First-principles data

Calculations on a surface W atom (bonded to 10 W, and to O and C of the adsorbate; 0.1 Å above the adsorbate-free surface's top heavy atom) beside intact adsorbed CO on bare W(110) (coverage 0.88 per nm²) with r2SCAN ΔSCF on r2SCAN+rVV10 geometries (remark: its lab check passed, but had no case like this) yield a W 4f7/2 core-level binding energy (CLBE, Fermi-level reference, aligned to one measured peak) of 31.41 eV, a binding energy offset of the tungsten 4f7/2 photoemission peak from the substrate's own peak of 0.02 eV, an initial-state contribution to the W 4f7/2 core-level shift relative to the substrate peak of 0.18 eV and a final-state contribution to the W 4f7/2 core-level shift relative to the substrate peak of -0.16 eV.